First-principles data

- glassy InGaZnO4, O atom (neighbours Zn at 1.86 Å (which has 3 O), In at 2.04 Å (5 O), In at 2.10 Å (5 O); 3.3 Å from the defect) at an O vacancy (charge +2; the missing O was bonded to 2 In and 1 Ga; nearest metals In at 2.3 Å, Ga at 2.9 Å, In at 3.0 Å, Ga at 3.7 Å and Ga at 3.8 Å), broadening of 1 eV, energy axis shifted so the ZnO peak matches experiment: LAK with a full core hole on r²SCAN geometries (remark: such values missed their lab check; a learned potential made the glass) O K-edge absorption onset at a cross section of 0.25 Mb 531.09 eV, O K-edge XAS centroid (528–548 eV) 538.16 eV, energy of the 1st of 3 peaks in the oxygen K-edge X-ray absorption spectrum 532.3 eV, O K-edge XAS peak position (peak 2 of 3) 535.5 eV, O K-edge XANES peak position (peak 3 of 3) 539.1 eV